Hf3CoNi2Si3 in P3m1 (+3% uniaxial strain along [0001]) was studied in r²SCAN, where its density of states within about 0.2 eV of the Fermi level equals 0.595 states/eV per atom, its energy relative to the unstrained cell equals 6.613 meV/atom and its uniaxial stress, positive in tension equals 4.074 GPa.
Within rSCAN, ZrNi2In5 in I4/mmm is found to have a density of states within about 0.2 eV of the Fermi level of 0.360 states/eV per atom.
Within HSE06+D3(BJ), Ti3S4Te2 in P-3m1 (under biaxial strain of -0.75% in the (0001) plane) is found to have a density of states within about 0.2 eV of the Fermi level of 0.197 states/eV per atom.
Ru3Co3Ni in I4mm (under biaxial strain of -1.5% in the (001) plane) was studied in GGA-PBEsol, where its density of states within about 0.2 eV of the Fermi level equals 1.327 states/eV per atom, its spin polarisation near the Fermi level equals -15.08 %, its largest spin moment on one atom equals 1.112 μB, its energy relative to the unstrained cell equals 6.861 meV/atom and its mean in-plane stress, positive in tension equals -6.439 GPa.
CaCoSb2 in P4/nmm was studied in LDA, where its density of states within about 0.2 eV of the Fermi level equals 0.588 states/eV per atom, its spin polarisation near the Fermi level equals 5.99 %, its largest spin moment on one atom equals 0.536 μB and its orbital moment of the most magnetic element equals 0.040 μB.
Ta2Ir5Co in Amm2 (under biaxial strain of -0.5% in the (001) plane) was studied in r²SCAN-L, where its density of states within about 0.2 eV of the Fermi level equals 0.481 states/eV per atom.
Within optB88-vdW, FeTl2 in I41/amd is found to have a density of states within about 0.2 eV of the Fermi level of 0.988 states/eV per atom, a spin polarisation near the Fermi level of -70.14 % and a largest spin moment on one atom of 2.430 μB.
Within HSE, IrPtNi3Al5 in P4mm (under biaxial strain of +2.4% in the (001) plane) is found to have a density of states within about 0.2 eV of the Fermi level of 0.214 states/eV per atom.
Within HSE, rutile MoO2 in P42/mnm (-1.5% biaxial strain in the (110) plane) is found to have a density of states within about 0.2 eV of the Fermi level of 0.084 states/eV per atom, a spin polarisation near the Fermi level of 100 % and a largest spin moment on one atom of 1.395 μB.
Au2In2Sb in P-3m1 (under biaxial strain of -1% in the (0001) plane) was studied in PBEsol+D3 (remark: doubtful), where its density of states within about 0.2 eV of the Fermi level equals 0.376 states/eV per atom.
MgAuSb in F-43m (under biaxial strain of +2% in the (001) plane) was studied in LDA, where its density of states within about 0.2 eV of the Fermi level equals 0.175 states/eV per atom, its mean Fermi velocity equals 6.951 10⁵ m/s, its energy relative to the unstrained cell equals 4.333 meV/atom and its mean in-plane stress, positive in tension equals 1.711 GPa.
Within LDA, Sc2NbSb in Ama2 is found to have a density of states within about 0.2 eV of the Fermi level of 1.107 states/eV per atom.
SnTaS2Te2 in P3m1 was studied in rev-vdW-DF2, where its density of states within about 0.2 eV of the Fermi level equals 0.701 states/eV per atom.
Within HSE, Y2GaAl4Si in Amm2 (under biaxial strain of -0.75% in the (001) plane) is found to have a density of states within about 0.2 eV of the Fermi level of 0.172 states/eV per atom, an energy relative to the unstrained cell of 0.267 meV/atom and a mean in-plane stress, positive in tension of -0.337 GPa.
HfTaAl in P6_3/mmc (in the unit cell of TiTaAl) was studied in HSE, where its density of states within about 0.2 eV of the Fermi level equals 0.215 states/eV per atom.
Within r²SCAN, YNi5Al2 in I4/mmm is found to have a density of states within about 0.2 eV of the Fermi level of 0.362 states/eV per atom.
Ag in Fm-3m was studied in WC, where its density of states within about 0.2 eV of the Fermi level equals 0.264 states/eV per atom and its mean Fermi velocity equals 14.16 10⁵ m/s.
Sr2InBi5 in Cmmm was studied in HSE03, where its density of states within about 0.2 eV of the Fermi level equals 0.442 states/eV per atom and its energy relative to the I4/mmm structure equals 6.45 meV/atom.
η-AuSn4 in Ccce was studied in MS-PBEl (remark: doubtful: the k-mesh, or the interpolation on it, may be too coarse), where its density of states within about 0.2 eV of the Fermi level equals 0.418 states/eV per atom.
Within OFR2, BaRu2SiP in I4mm (-3% strain along the [001] axis, no transverse cell relaxation) is found to have a density of states within about 0.2 eV of the Fermi level of 0.396 states/eV per atom, an energy relative to the unstrained cell of 4.692 meV/atom and a uniaxial stress, positive in tension of -2.500 GPa.
Co3In2 in P-3m1 was studied in TM, where its density of states within about 0.2 eV of the Fermi level equals 1.091 states/eV per atom, its spin polarisation near the Fermi level equals -55.35 % and its largest spin moment on one atom equals 1.938 μB.
Within r²SCAN, LaCoGa5 in P4/mmm is found to have a density of states within about 0.2 eV of the Fermi level of 0.324 states/eV per atom.
Nb2CS2 in R-3m (-1.6% uniaxial strain along [11-20]) was studied in mBEEF, where its density of states within about 0.2 eV of the Fermi level equals 0.301 states/eV per atom.
Within LDA, Pd3Al in Fm-3m is found to have a density of states within about 0.2 eV of the Fermi level of 0.363 states/eV per atom and a mean Fermi velocity of 6.548 10⁵ m/s.